DFT results

Q: What does r2SCAN+rVV10 give for Mn2Ga2S5 (P-3m1) (remark: not the ground state)?
A: The maximum spin magnetic moment on a single atom is 4.474 μ_B.

Q: What does DFT-LDA give for ScHfCo₂(110) surface (No. 123) (6.6 Å film)?
A: The maximum spin magnetic moment on a single atom is 0.003 μ_B.